Simulation summary

Measurements on NaTaO3 (Pm-3m) find a = 3.89 Å (E2_1 (perovskite type), listed as cubic, diffraction). Measurements on NaTaO3 (Pnma) find a density of 7.127 g/cm³ (single crystal). Calculations on cubic NaTaO3 (No. 221) with LDA yield a cell length a of 3.909 Å, a calculated density of 7.003 g/cc, a mean NN distance of 2.116 Å and an O–neighbour distance averaged over the 2 closest atoms of 1.955 Å.
With PBE, we obtain for a (110) slab of FeN (thickness ≈ 9 Å, Mn substituted for the outermost Fe) a density of electronic states g(E) within roughly 0.2 eV on either side of the Fermi level of 0.533 states/eV per atom.
Calculations on Au(111) (film 11.8 angstroms in thickness) with PBEsol yield a density of electronic states g(E) within roughly 0.2 eV on either side of the Fermi level of 0.308 states/eV per atom.
With PBE, we obtain for MoP2(100) (No. 12) (film 14.7 angstroms in thickness) (remark: doubtful: it includes the strain energy of another functional's geometry) a specific surface energy of 1.52 J m⁻².
With PBE, we obtain for O(N) in InN (on 1 of 18 sublattice sites) a cell length a of 3.587 Å, a unit cell dimension c of 5.804 Å, an avg. dopant–NN distance (4 neighbors) of 2.260 Å and a relative change in volume per atom of 0.609 %.
Calculations on a neutral Sn-on-Ge antisite (site 2 of 4) in SnGe4 (C2/m) (30-atom cell, Ge-rich) with PET-OMat-S (machine-learned potential) yield a defect formation enthalpy ΔHf of -0.04 eV.
With MACE-MPA-0 (machine-learned potential), we obtain for P(O) (next to 1 Ti and 2 Zr) in ZrTiO4 (No. 26) (on 1 of 16 sublattice sites) (remark: doubtful) a substitution energy E_sub of 6.58 eV.
With r2SCAN+D4, we obtain for alpha-MgH2(001) (No. 136) (film 18.0 angstroms in thickness) an electron affinity of 1.66 eV.
Calculations on Se substituting for Br in vacancy-ordered double perovskite K2PtBr6 (Fm-3m) (1 in 24) with revTPSS yield a net μ_spin per cell of 1 μB and a maximum local spin moment of 0.477 μB.
Calculations on a neutral S-on-Mo antisite in MoVS3Te (P3m1) (24-atom cell) with HSE03 yield a net μ_spin per cell of 4.511 μB and a maximum local spin moment of 1.130 μB.
Calculations on TiFeB2(100) (No. 31) (film 7.5 angstroms in thickness) with PBE (remark: not the ground state) yield a calculated Eg of 0.00 eV.
With rev-vdW-DF2, we obtain for a free-standing 2D crystal of WMoSTe3 (No. 26) (1-layer slab) a calculated Eg^dir of 1.128 eV.
With PET-OMAD-S (machine-learned potential), we obtain for PtNiGe2 (No. 31) an atomic volume of 14.8 Å³/atom.
With HSE06, we obtain for a free-standing 2D crystal of HfS2 an electron affinity of 4.83 eV.
With PET-OMat-S (machine-learned potential), we obtain for FeSb2(001) (No. 58) (film 7.8 angstroms in thickness) a specific surface energy of 0.93 J m⁻².
Calculations on half-Heusler TaFeSb(110) (film 6.3 angstroms in thickness) with r2SCAN (remark: doubtful) yield a specific surface energy of 2.23 J m⁻².